Relaxed structures from a DFT study of gaseous ZrPh(OMe)3; name: trimethoxo(phenyl)zirconium

They can include metastable forms and fragments. An ion may have rearranged or come apart. Learned potentials proposed many of the starting structures.

The neutral form of ZrPh(OMe)3 (9 C, 14 H, 3 O and 1 Zr atoms, singlet), relaxed in ωB97X-D3(BJ):
27
pbc="F F F"
Zr -0.057 -0.002 1.03
C 0.442 1.153 -1.926
C 0.532 1.156 -3.321
C 0.217 0.002 -4.041
C -0.186 -1.15 -3.361
C -0.273 -1.14 -1.966
C 0.04 0.007 -1.211
H 0.689 2.075 -1.385
H 0.847 2.061 -3.849
H 0.285 0 -5.133
H -0.435 -2.056 -3.921
H -0.598 -2.057 -1.457
C -2.35 -2.214 1.949
O -1.392 -1.312 1.48
H -3.155 -1.686 2.489
H -2.804 -2.763 1.106
H -1.894 -2.949 2.635
C 2.937 -0.846 2.185
O 1.694 -0.497 1.651
H 2.856 -1.757 2.804
H 3.334 -0.032 2.817
H 3.661 -1.041 1.376
C -0.89 3.05 2.028
O -0.53 1.793 1.536
H -1.855 3.001 2.562
H -0.125 3.432 2.726
H -0.992 3.771 1.198

The cation of ZrPh(OMe)3 (9 C, 14 H, 3 O and 1 Zr atoms, charge +1, doublet), relaxed in ωB97X-D3(BJ):
27
pbc="F F F"
Zr 0.22 -0.029 -0.17
C -2.153 1.528 -0.037
C -1.772 1.394 1.321
C -1.739 0.127 1.92
C -2.088 -1.027 1.188
C -2.467 -0.918 -0.163
C -2.482 0.363 -0.702
H -2.166 2.506 -0.526
H -1.485 2.281 1.891
H -1.424 0.029 2.962
H -2.041 -2.01 1.663
H -2.72 -1.802 -0.756
C 2.033 -1.998 1.742
O 1.146 -1.179 1.011
H 1.51 -2.434 2.607
H 2.408 -2.812 1.102
H 2.885 -1.401 2.103
C 1.94 2.772 -0.293
O 1.1 1.642 -0.19
H 1.379 3.678 -0.014
H 2.301 2.879 -1.328
H 2.803 2.662 0.382
C 0.574 -1.271 -3.196
O 0.317 -0.765 -1.903
H -0.379 -1.469 -3.713
H 1.152 -0.537 -3.778
H 1.147 -2.209 -3.124

The anion of ZrPh(OMe)3 (9 C, 14 H, 3 O and 1 Zr atoms, charge -1, doublet), relaxed in ωB97X-D3(BJ):
27
pbc="F F F"
Zr 0.273 0.092 1.311
C 0.239 0.837 -1.91
C -0.026 0.716 -3.28
C -0.745 -0.383 -3.763
C -1.189 -1.35 -2.853
C -0.912 -1.21 -1.488
C -0.186 -0.118 -0.958
H 0.807 1.709 -1.563
H 0.326 1.486 -3.977
H -0.958 -0.484 -4.833
H -1.757 -2.216 -3.213
H -1.274 -1.986 -0.801
C -2.416 -1.707 1.993
O -1.135 -1.264 1.747
H -3.015 -1.783 1.059
H -2.417 -2.713 2.463
H -2.97 -1.028 2.677
C 3.079 -1.079 2.53
O 1.816 -0.532 2.426
H 3.363 -1.662 1.628
H 3.152 -1.77 3.398
H 3.858 -0.298 2.67
C 0.411 3.375 0.945
O 0.702 2.033 1.063
H -0.329 3.712 1.704
H 1.319 4.002 1.076
H -0.014 3.622 -0.052

The neutral form of ZrPh(OMe)2 (8 C, 11 H, 2 O and 1 Zr atoms, doublet), relaxed in ωB97X-D3(BJ):
22
pbc="F F F"
Zr 0.725 -0.82 0.711
C -1.7 1.234 0.217
C -2.728 1.886 -0.47
C -2.946 1.606 -1.821
C -2.138 0.675 -2.477
C -1.113 0.031 -1.78
C -0.862 0.292 -0.416
H -1.549 1.475 1.278
H -3.36 2.615 0.047
H -3.749 2.115 -2.363
H -2.309 0.453 -3.535
H -0.491 -0.694 -2.321
C 1.578 0.359 3.691
O 1.102 -0.125 2.467
H 1.273 -0.309 4.515
H 1.172 1.365 3.892
H 2.68 0.424 3.687
C 2.918 -2.538 -1.086
O 1.902 -1.868 -0.397
H 2.667 -3.607 -1.197
H 3.878 -2.462 -0.547
H 3.051 -2.107 -2.094

The cation of ZrPh(OMe)2 (8 C, 11 H, 2 O and 1 Zr atoms, charge +1, singlet), relaxed in ωB97X-D3(BJ):
22
pbc="F F F"
Zr 0.209 1.051 0.715
C -0.916 -1.162 1.111
C -1.548 -2.394 1.334
C -1.572 -3.307 0.286
C -0.978 -2.995 -0.949
C -0.356 -1.768 -1.152
C -0.317 -0.827 -0.112
H -0.927 -0.462 1.991
H -2.006 -2.63 2.297
H -2.057 -4.276 0.426
H -1.007 -3.73 -1.759
H 0.101 -1.539 -2.119
C -1.149 3.442 -1.073
O -0.66 2.409 -0.227
H -1.677 4.189 -0.461
H -1.844 3.009 -1.807
H -0.308 3.921 -1.594
C 3.467 1.424 0.61
O 2.07 1.214 0.764
H 3.886 1.778 1.563
H 3.946 0.475 0.327
H 3.643 2.177 -0.172

The anion of ZrPh(OMe)2 (8 C, 11 H, 2 O and 1 Zr atoms, charge -1, singlet), relaxed in ωB97X-D3(BJ):
22
pbc="F F F"
Zr -0.631 -0.194 1.127
C 1.891 0.273 -0.911
C 2.579 0.477 -2.113
C 1.871 0.564 -3.316
C 0.478 0.444 -3.299
C -0.191 0.236 -2.086
C 0.487 0.145 -0.852
H 2.475 0.211 0.017
H 3.672 0.568 -2.115
H 2.402 0.726 -4.261
H -0.088 0.512 -4.236
H -1.284 0.142 -2.107
C 1.173 -0.223 3.917
O 0.556 -0.183 2.681
H 2.277 -0.206 3.815
H 0.906 -1.143 4.475
H 0.883 0.645 4.543
C -3.924 -0.604 0.948
O -2.557 -0.423 0.868
H -4.178 -1.604 1.353
H -4.396 0.155 1.604
H -4.399 -0.52 -0.051
